[r2SCAN] TiPt3Al [C2/c, no. 15]: bulk modulus = 219 GPa